ScGa3Al2N6 (P3m1) was studied in DFT (PBEsol) (remark: doubtful), where its mean electron mass equals 0.25 m_e. Within DFT (PBE), Ba4InNbO8 (C2/m) (+2% biaxial strain parallel to (100)) (remark: doubtful) is found to have a mean electron mass of 2.03 m_e. Within DFT (PBEsol), LuAl3O6 (R3) is found to have a mean electron mass of 0.39 m_e. TaNb3N4 (C2) (+2.25% [100]/[001] shear strain) was studied in DFT (PBEsol) (remark: doubtful: the k-points may have missed a band edge, or a crossing of bands), where its mean electron mass equals 0.49 m_e.